First-principles data

Within ωB97M-V/SMD//B3LYP-D4 with no outer waters, [Ce(C$_{2}$H$_{4}$NO$_{2}$)$_{2}$(OH)(H$_{2}$O)$_{3}$]⁰(aq) (dodecahedral, doublet, ligand bound by 2 amine N and 2 carboxyl O; ligand, in any protonation state: glycinate) is found to have a highest occupied orbital eigenvalue ε$_{H}$ of -8.186 eV, an E$_{LUMO}$ (possibly a diffuse state) of 0.426 eV, a solvation free energy (continuum model) of -292.5 kJ mol⁻¹ and a dipole magnitude of 21.26 D.

Within ωB97M-V/SMD//B3LYP-D4 with no outer waters, aqueous [As(C6H4O2)2(OH)2]⁻ (octahedral, singlet, ligand bound by 4 phenolic O; ligand, in any protonation state: catecholate) is found to have a highest occupied orbital eigenvalue ε$_{H}$ of -7.984 eV, an E$_{LUMO}$ (possibly a diffuse state) of 0.772 eV, a solvation free energy (continuum model) of -230.6 kJ mol⁻¹ and a dipole moment (origin at the center of mass) of 5.32 D.

Within ωB97M-V/SMD//B3LYP-D4 with no outer waters, [Ge(C$_{6}$H$_{5}$O)(OH)$_{5}$]2- in aqueous media (octahedral, singlet, ligand bound by 1 phenolic O; ligand, in any protonation state: phenolate) is found to have a highest occupied orbital eigenvalue ε$_{H}$ of -8.031 eV, an E$_{LUMO}$ (possibly a diffuse state) of 0.894 eV, a solvation free energy (continuum model) of -875.4 kJ mol⁻¹ and a dipole moment (origin at the center of mass) of 9.80 D.

Within ωB97M-V/SMD//B3LYP-D4 with no outer waters, [Mg(C$_{6}$H$_{5}$O$_{7}$)(OH)(H$_{2}$O)$_{2}$]2- in aqueous media (octahedral, singlet, ligand bound by 1 alcohol OH and 2 carboxyl O, protonated at coordinated alcohol O; ligand, in any protonation state: citrate) is found to have a highest occupied orbital eigenvalue ε$_{H}$ of -9.443 eV, an E$_{LUMO}$ (possibly a diffuse state) of 0.711 eV, a solvation free energy (continuum model) of -847.1 kJ mol⁻¹ and a dipole moment (origin at the center of mass) of 9.54 D.

Within ωB97M-V/SMD//B3LYP-D4 with no outer waters, the [Pd(C$_{3}$H$_{4}$N$_{2}$)$_{2}$(H$_{2}$O)$_{2}$]2+ cation in aqueous media (square planar, singlet, ligand bound by 2 ring N, protonated at ring N ×2; ligand, in any protonation state: imidazole) is found to have a highest occupied orbital eigenvalue ε$_{H}$ of -9.524 eV, an E$_{LUMO}$ (possibly a diffuse state) of -0.152 eV, a solvation free energy (continuum model) of -749.0 kJ mol⁻¹ and a dipole moment (origin at the center of mass) of 3.69 D.

[Rh(NH$_{3}$)$_{3}$(H$_{2}$O)$_{3}$]³⁺ in aqueous solution (octahedral structure, 2S + 1 = 1) was studied in ωB97M-V/SMD//B3LYP-D4 with no outer waters, where its highest occupied orbital eigenvalue ε$_{H}$ equals -11.462 eV, its E$_{LUMO}$ (possibly a diffuse state) equals 0.094 eV, its solvation free energy (continuum model) equals -1905.3 kJ mol⁻¹ and its dipole moment (origin at the center of mass) equals 2.36 D.

[Hg(C$_{2}$H$_{8}$N$_{2}$)(OH)(H$_{2}$O)]⁺ dissolved in water (distorted seesaw, singlet, ligand bound by 2 amine N; ligand, in any protonation state: ethylenediamine) was studied in ωB97M-V/SMD//B3LYP-D4 with no outer waters, where its highest occupied orbital eigenvalue ε$_{H}$ equals -9.820 eV, its E$_{LUMO}$ (possibly a diffuse state) equals 0.306 eV, its solvation free energy (continuum model) equals -323.4 kJ mol⁻¹ and its dipole moment (origin at the center of mass) equals 12.66 D.

[Sn(C$_{6}$H$_{6}$O$_{7}$)(H$_{2}$O)]⁰(aq) (distorted seesaw, singlet, ligand bound by 1 alcohol OH and 2 carboxyl O, protonated at carboxyl O and coordinated alcohol O; ligand, in any protonation state: citrate) was studied in ωB97M-V/SMD//B3LYP-D4 with no outer waters, where its highest occupied orbital eigenvalue ε$_{H}$ equals -9.775 eV, its E$_{LUMO}$ (possibly a diffuse state) equals 0.723 eV, its solvation free energy (continuum model) equals -157.4 kJ mol⁻¹ and its dipole magnitude equals 9.30 D.

[Ti(C$_{6}$H$_{6}$O$_{7}$)(OH)(H$_{2}$O)$_{2}$]⁰(aq) (distorted octahedral, doublet, ligand bound by 1 alcohol OH and 2 carboxyl O, protonated at carboxyl O and coordinated alcohol O; ligand, in any protonation state: citrate) was studied in ωB97M-V/SMD//B3LYP-D4 with no outer waters, where its highest occupied orbital eigenvalue ε$_{H}$ equals -8.020 eV, its E$_{LUMO}$ (possibly a diffuse state) equals 0.546 eV, its solvation free energy (continuum model) equals -253.4 kJ mol⁻¹ and its dipole magnitude equals 20.83 D.

aqueous [Ba(NO3)(OH)(H2O)7] (roughly tricapped trigonal prismatic, singlet, ligand bound by 1 O; ligand, in any protonation state: nitrate) was studied in ωB97M-V/SMD//B3LYP-D4 with no outer waters, where its highest occupied orbital eigenvalue ε$_{H}$ equals -10.233 eV, its E$_{LUMO}$ (possibly a diffuse state) equals 0.357 eV, its solvation free energy (continuum model) equals -181.1 kJ mol⁻¹ and its dipole magnitude equals 19.57 D.

[MoO(C$_{2}$H$_{4}$NO$_{2}$)(OH)$_{2}$(H$_{2}$O)]⁰(aq) (distorted octahedral, doublet, ligand bound by 1 amine N and 1 carboxyl O; ligand, in any protonation state: glycinate) was studied in ωB97M-V/SMD//B3LYP-D4 with no outer waters, where its highest occupied orbital eigenvalue ε$_{H}$ equals -8.921 eV, its E$_{LUMO}$ (possibly a diffuse state) equals -0.081 eV, its solvation free energy (continuum model) equals -184.8 kJ mol⁻¹ and its dipole magnitude equals 14.51 D.

Within ωB97M-V/SMD//B3LYP-D4 with no outer waters, aqueous [Ge(C2O4)3]²⁻ (octahedral, singlet, ligand bound by 6 carboxyl O; ligand, in any protonation state: oxalate) is found to have a highest occupied orbital eigenvalue ε$_{H}$ of -10.420 eV, an E$_{LUMO}$ (possibly a diffuse state) of 0.535 eV, a solvation free energy (continuum model) of -613.0 kJ mol⁻¹ and a dipole moment (origin at the center of mass) of 0.05 D.

[SbOF$_{4}$(OH)]2- in aqueous media (octahedral structure, 2S + 1 = 1) was studied in ωB97M-V/SMD//B3LYP-D4 with no outer waters, where its highest occupied orbital eigenvalue ε$_{H}$ equals -9.894 eV, its E$_{LUMO}$ (possibly a diffuse state) equals 0.419 eV, its solvation free energy (continuum model) equals -881.3 kJ mol⁻¹ and its dipole moment (origin at the center of mass) equals 5.74 D.

Within ωB97M-V/SMD//B3LYP-D4 with no outer waters, the [Cu(C$_{7}$H$_{6}$N$_{2}$)(H$_{2}$O)$_{5}$]2+ cation in aqueous media (octahedral, doublet, ligand bound by 1 ring N, protonated at ring N; ligand, in any protonation state: benzimidazole) is found to have a highest occupied orbital eigenvalue ε$_{H}$ of -9.099 eV, an E$_{LUMO}$ (possibly a diffuse state) of -0.935 eV, a solvation free energy (continuum model) of -809.5 kJ mol⁻¹ and a dipole moment (origin at the center of mass) of 8.38 D.

Within ωB97M-V/SMD//B3LYP-D4 with no outer waters, [FeBr(H$_{2}$O)$_{5}$]⁺ dissolved in water (octahedral coordination, spin multiplicity 5) is found to have a highest occupied orbital eigenvalue ε$_{H}$ of -8.798 eV, an E$_{LUMO}$ (possibly a diffuse state) of 0.405 eV, a solvation free energy (continuum model) of -352.6 kJ mol⁻¹ and a dipole moment (origin at the center of mass) of 10.98 D.

Within ωB97M-V/SMD//B3LYP-D4 with no outer waters, [WO$_{2}$(C$_{6}$H$_{4}$O$_{2}$)$_{2}$]2- in aqueous media (distorted octahedral, singlet, ligand bound by 4 phenolic O; ligand, in any protonation state: catecholate) is found to have a highest occupied orbital eigenvalue ε$_{H}$ of -7.484 eV, an E$_{LUMO}$ (possibly a diffuse state) of 0.975 eV, a solvation free energy (continuum model) of -730.3 kJ mol⁻¹ and a dipole moment (origin at the center of mass) of 6.46 D.

the monoanion [Pb(C$_{2}$O$_{4}$)(OH)(H$_{2}$O)]⁻ in water solution (distorted seesaw, singlet, ligand bound by 2 carboxyl O; ligand, in any protonation state: oxalate) was studied in ωB97M-V/SMD//B3LYP-D4 with no outer waters, where its highest occupied orbital eigenvalue ε$_{H}$ equals -9.469 eV, its E$_{LUMO}$ (possibly a diffuse state) equals 0.868 eV, its solvation free energy (continuum model) equals -366.3 kJ mol⁻¹ and its dipole moment (origin at the center of mass) equals 22.49 D.

the monoanion [Cd(C$_{3}$H$_{2}$O$_{4}$)(OH)(H$_{2}$O)$_{3}$]⁻ in water solution (distorted trigonal bipyramidal, singlet, ligand bound by 1 carboxyl O; ligand, in any protonation state: malonate) was studied in ωB97M-V/SMD//B3LYP-D4 with no outer waters, where its highest occupied orbital eigenvalue ε$_{H}$ equals -9.619 eV, its E$_{LUMO}$ (possibly a diffuse state) equals 0.554 eV, its solvation free energy (continuum model) equals -318.0 kJ mol⁻¹ and its dipole moment (origin at the center of mass) equals 10.98 D.